Calculated properties

| formula | symmetry | case | functional | mean transverse strain [%] |
|---|---|---|---|---|
| GaIn₂PSb₂ | I4̄m2, tetragonal | uniaxial [001] strain of +2% | r2SCAN meta-GGA | -0.622 |